Simulation summary

According to PET-OMAD-S (machine-learned potential), hexagonal TaLaSi$_{3}$ (#194) has an energy of formation of -0.6 eV per atom.
According to MS-PBEl, 2H delafossite CuYO$_{2}$ has an energy of formation of -2.4 eV per atom.
According to OFR2, monoclinic Al$_{2}$Ga$_{2}$N$_{3}$As (#6) has an energy of formation of -0.7 eV per atom.
At the optB88-vdW level, tetragonal In$_{5}$ZnY (#123) shows an energy of formation of -0.2 eV per atom.